Calculated properties

Compound, Symmetry, Method, Remark, Mixing energy relative to Hf3S2Se2Te2 and Zr3S2Se2Te2 in the C2 structure [meV per atom]
monoclinic Hf2ZrS2Se2Te2, "C2, #5", r²SCAN+D3(BJ), -, 0.478
monoclinic HfZr2S2Se2Te2, "C2, #5", r²SCAN+rVV10, doubtful: it includes the strain energy of another functional's geometry, 0.779